Computed values

Compound & Space group & Case & Theory & Remark & Binding energy to the dislocation (positive if they attract, Fermi level 0.59 eV above the valence band) [eV] & Binding energy to the dislocation (positive if they attract, Fermi level 2.27 eV above the valence band) [eV] \\
\hline
silicon carbide & P6$_3$mc & copper on the silicon sublattice at the Si core of a vacancy-type Frank partial, 4H polytype, b = 1/4[0001], line direction ⟨11-20⟩, fault plane (0001), lowest-energy core found, one defect every 12.3 Å along the line & HSE06 on r²SCAN geometries & the same calculation in r2SCAN missed its lab check in Si; the clean core has a lower form, which was corrected for & 3.44 & 2.80 \\